orthorhombic RuCoNiSi<sub>6</sub> (Imm2, #44) was studied in r2SCAN meta-GGA, where its length of lattice vector a equals 3.777 Å, its cell length b equals 5.557 Å, its cell parameter along the c axis equals 11.48 Å, its theoretical density equals 5.338 g/cm3, its mean NN distance equals 2.319 Å and its min. Si–1NN distance equals 2.300 Å.
tetragonal ordered In<sub>0.6</sub>Ga<sub>0.4</sub>Sb (P4/mmm, #123) was studied in DFT (PBEsol), where its length of lattice vector a equals 3.636 Å, its cell parameter along the c axis equals 18.67 Å, its theoretical density equals 7.351 g/cm3 and its mean NN distance equals 3.121 Å.
trigonal SnMo<sub>2</sub>S<sub>5</sub>Te (P3m1, #156) was studied in r2SCAN+D3(BJ), where its length of lattice vector a equals 3.371 Å, its cell parameter along the c axis equals 18.72 Å, its theoretical density equals 5.396 g/cm3 and its mean NN distance equals 2.503 Å.
monoclinic Sb<sub>2</sub>RuFeO<sub>6</sub> (Cm, #8) was studied in r2SCAN meta-GGA, where its length of lattice vector a equals 5.805 Å, its cell length b equals 5.684 Å, its cell parameter along the c axis equals 8.105 Å, its theoretical density equals 6.168 g/cm3, its mean NN distance equals 1.986 Å and its conventional unit cell angle β equals 91.78 deg.